| crystal | system | functional | remark | effective coordination number in cation layer 1, counted from the positively polarized surface | effective coordination number in cation layer 2, counted from the positively polarized surface | effective coordination number in cation layer 3, counted from the positively polarized surface | effective coordination number in cation layer 4, counted from the positively polarized surface | effective coordination number in cation layer 5, counted from the positively polarized surface | effective coordination number in cation layer 6, counted from the positively polarized surface |
|---|---|---|---|---|---|---|---|---|---|
| unsupported (001) nanosheet comprising 6 cationic layers of orthorhombic Pca21-HfO₂ | 1 by 2 cell, polar axis c, positive face takes up 2 OH⁻ and negative face an equal number of H⁺ per 52 Å² cell | r2SCAN+rVV10 | not checked against measurements | 5.5 | 6.8 | 6.8 | 6.8 | 6.7 | 5.4 |